DFT results

Calculations on tetragonal CaIrSi₃ (I4mm, tetragonal) with PBEsol yield a rise of pressure for each kelvin at fixed volume and 300 K by PBEsol of 3.31 MPa/K.